formula, case, method, remark, result
solid CoGa2(C5H10O2)2(tBu)4 (C5H10O2 has SMILES CC(C)(C[O-])C[O-]), "disordered molecular crystal modeled as ordered, space group P-1, 3 formula units in the primitive cell", r2SCAN-D4//rev-vdW-DF2, the same calculation in rev-vdW-DF2 missed its lab check on differences between like compounds, "static energy of sublimation ΔE_sub, phonons and molecular vibrations excluded 129.8 kJ/mol; sublimation enthalpy at 298 K from the static energy with a −2RT correction 124.8 kJ/mol; D4 dispersion correction to the static sublimation energy 98.7 kJ/mol"
solid Mg(C5Me5)(C2H12B2N)(thf) (C2H12B2N has SMILES [BH3-][N+]([BH3-])(C)C), "P21/c phase, molecular solid, 4 formula units in each primitive cell", PBE0-D4//rev-vdW-DF2, the same calculation in rev-vdW-DF2 missed its lab check on differences between like compounds, "static energy of sublimation ΔE_sub, phonons and molecular vibrations excluded 110.3 kJ/mol; Δ_subH at 298 K 105.6 kJ/mol; D4 dispersion correction to the static sublimation energy 118.6 kJ/mol"
solid Al(C13H30N3S)(Me)2 (C13H30N3S has SMILES CC(C)(C)N=S(C)(=NC(C)(C)C)[N-]C(C)(C)C), "disordered molecular crystal modeled as ordered, space group P21/c, 8 formula units in the primitive cell", r2SCAN+rVV10//rev-vdW-DF2, the same calculation in rev-vdW-DF2 missed its lab check on differences between like compounds, "static energy of sublimation ΔE_sub, phonons and molecular vibrations excluded 113.2 kJ/mol; sublimation enthalpy at 298 K from the static energy with a −2RT correction 108.2 kJ/mol"
the sublimation Mg4(OiPr)4(Me)4(s) → Mg4(OiPr)4(Me)4(g), "molecular crystal, space group P2/c, 2 formula units per primitive cell", rev-vdW-DF2, this method missed its lab check on differences between like compounds; this functional's sublimation energies depend on the pseudopotentials, "static energy of sublimation ΔE_sub, phonons and molecular vibrations excluded 138.1 kJ/mol; Δ_subH at 298 K 135.6 kJ/mol; ΔE (crystal → unrelaxed gas-phase molecules) 147.2 kJ/mol; conformational energy change from the in-crystal to the relaxed gas-phase geometry -9.1 kJ/mol"
solid Hf(C14H18)2, "molecular crystal, space group C2221, 8 formula units per primitive cell", rev-vdW-DF2, this method missed its lab check on differences between like compounds; this functional's sublimation energies depend on the pseudopotentials, "static energy of sublimation ΔE_sub, phonons and molecular vibrations excluded 148.8 kJ/mol; sublimation enthalpy at 298 K from the static energy with a −2RT correction 143.9 kJ/mol; ΔE (crystal → unrelaxed gas-phase molecules) 157.5 kJ/mol; conformational energy change from the in-crystal to the relaxed gas-phase geometry -8.7 kJ/mol"
solid Cr(C6H6FN)(CO)3 (C6H6FN has SMILES Nc1ccc(F)cc1), "molecular crystal, space group Pnma, 4 formula units per primitive cell", r2SCAN+rVV10//rev-vdW-DF2, the same calculation in rev-vdW-DF2 missed its lab check on differences between like compounds, "static energy of sublimation ΔE_sub, phonons and molecular vibrations excluded 138.7 kJ/mol; Δ_subH at 298 K 132.1 kJ/mol"
sublimation Ag3(C8H10F3N2)3(s) → Ag3(C8H10F3N2)3(g) (C8H10F3N2 has SMILES CC(C)(C)c1cc(C(F)(F)F)[n-]n1), "disordered molecular crystal modeled as ordered, space group P21/c, 4 formula units in the primitive cell", rev-vdW-DF2, this method missed its lab check on differences between like compounds; this functional's sublimation energies depend on the pseudopotentials, "static energy of sublimation ΔE_sub, phonons and molecular vibrations excluded 178.7 kJ/mol; sublimation enthalpy at 298 K from the static energy with a −2RT correction 173.8 kJ/mol; ΔE (crystal → unrelaxed gas-phase molecules) 205.1 kJ/mol; conformational energy change from the in-crystal to the relaxed gas-phase geometry -26.4 kJ/mol"